PtCu3 (I4/mmm) by r2SCAN -> reflectivity at 589 nm 65.42 %, refractive index n (λ = 589 nm) 2.270, extinction coefficient κ (λ = 589 nm) 3.945, extinction coefficient κ (λ = 193 nm) 1.793